crystal  space group  case  method  remark  result
MnFePd2  No. 139  lattice parameters set to TiFePd2 values  SevenNet-l3i5 (machine-learned potential)  -  Voigt–Reuss–Hill shear modulus 38.58 GPa; Young's modulus (Voigt–Reuss–Hill average) 104.3 GPa; C11 127.5 GPa; C12 112.8 GPa; C13 80.85 GPa; C33 282.3 GPa
Al4Zr2C5  No. 166  +1% [1-100] uniaxial strain  SevenNet-0 (machine-learned potential)  -  ΔE vs. the undeformed cell 1.013 meV/atom; longitudinal stress in uniaxial tension (+) or compression (−) 2.671 GPa
MoRuIrO6  No. 164  ordering with P-3m1 symmetry, 33% of pairs unlike  MACE-MPA-0 (machine-learned potential)  not the ground state  Voigt–Reuss–Hill shear modulus 113.9 GPa; Young's modulus (Voigt–Reuss–Hill average) 304.1 GPa; frequency of the highest optical mode at Γ in the computed cell 540.3 cm^-1; ΔE relative to the P3m1 configuration -8.294 meV/atom; Hill-averaged Poisson ratio 0.335; longitudinal sound velocity vl (polycrystalline) 7.217 km s⁻¹
CH3N3O2Se  No. 2  -  rVV10  without LO-TO splitting  highest-frequency Γ mode without LO–TO splitting 3096 cm^-1
MgCdY6Si4  No. 123  lattice parameters set to MgCdY6Al4 values  LDA  -  calculated energy band gap 0.00 eV
Cd4Hg3S6Se  R3m  -  HSE06  -  calculated minimum direct band gap 0.937 eV
GdKSe2  R-3m  on the lattice of GdTlSe2  HSE06  -  maximum local spin moment 6.873 Bohr magnetons
PdSn3P4  No. 42  -  PBEsol  -  cell volume per atom 23.9 Å^3/atom
Hf3C2Sb  P63/mmc  +0.75% biaxial strain in the (0001) plane  r2SCAN  -  N(E) within ~0.4 eV of EF 0.335 states/eV per atom; ΔE vs. the undeformed cell 1.877 meV/atom; average in-plane stress (tensile positive) 2.490 GPa
In5GaN5As  No. 8  -2% isotropic strain within the (001) plane  r2SCAN  -  cell volume per atom 16.2 Å^3/atom
Sr3AsClBr2  P4/mmm  -0.5% biaxial strain in the (001) plane  HSE06  -  unit-cell edge length a 6.144 angstrom; lattice parameter c 6.291 angstrom; theoretical density 3.727 g/cc; nearest-neighbor distance averaged over all atoms 3.072 angstrom; d_min(Cl–first shell) 3.072 angstrom; longest Cl–neighbour distance in the first coordination sphere 3.072 angstrom
Nb3Ru4In  No. 166  -  optB86b-vdW  doubtful: it includes the strain energy of another functional's geometry  formation energy per atom -0.23 eV/atom